Calculations on PdZn3 (I4/mmm, no. 139) with r2SCAN meta-GGA yield a bulk resistivity times mean free path along the axis where the product is largest of 17.5 ×10⁻¹⁶ Ω m².
Calculations on NaGeCl3 (P21/c, no. 14) with r²SCAN+rVV10 yield a magnitude of the Ge quadrupole coupling constant of 39.2 MHz and a maximum germanium nuclear quadrupole resonance (NQR) frequency of 6.49 MHz.
With r2SCAN meta-GGA, we obtain for Hf4CuZn (P4/mmm) a position of the reflectivity dip of 660 nm and a reflectance at the local minimum of the reflection spectrum of 49 %.
Calculations on U2PuN3 (Immm, no. 71) with HSE06 hybrid DFT yield a calculated bandgap of 0.00 eV.
With r²SCAN+rVV10, we obtain for Pt2SbTe (R3m, no. 160) a R at λ = 450 nm of 56 %, a R at λ = 550 nm of 64 %, a R at λ = 633 nm of 68 % and a R at λ = 650 nm of 69 %.
Calculations on Ba4UPu3O12 (C2/m, no. 12) with r2SCAN meta-GGA yield a U–O nearest-neighbor distance of 2.15 Å, a Pu–O nearest-neighbor distance of 2.23 Å and a Ba–O nearest-neighbor distance of 2.67 Å.
Calculations on NaInSe2 (R-3m) with r²SCAN shifted to the HSE06 gap yield a long-wavelength index of refraction of 2.57, an ε_inf of 6.59, an index of refraction at 589 nm of 2.82, an optical anisotropy Δn in the long-wavelength limit of 0.135, an optical birefringence at 589 nm of 0.207 and a photon energy at which the direct absorption coefficient reaches 1 μm⁻¹ of 2.39 eV.
With r2SCAN meta-GGA, we obtain for ScMgIr2Ga2 (P-3m1, no. 164) a Fermi-level density of states of 0.22 per eV per atom.
With HSE06 hybrid DFT, we obtain for ordered Na1.5Li0.5NpO3 (P-1, no. 2) a calculated bandgap of 3.29 eV.
With r2SCAN meta-GGA, we obtain for Rh3Sn2Sb2 (P21/c, no. 14) a formation enthalpy of -0.43 eV atom⁻¹.
Calculations on Rh2WO6 (P42/mnm) with r2SCAN meta-GGA yield a volume-normalised absorption cross-section of a small spherical particle in water over 400–700 nm of 13 μm²/μm³ and a volume-normalised absorption cross-section of a small spherical particle in water over 700–1350 nm of 1.0 μm²/μm³.
With r2SCAN meta-GGA, we obtain for Sr5Ir3O12 (P-62m) an average net Bader charge per Sr atom of 1.61 e, an average net Bader charge per Ir atom of 1.85 e and an average net Bader charge per O atom of -1.13 e.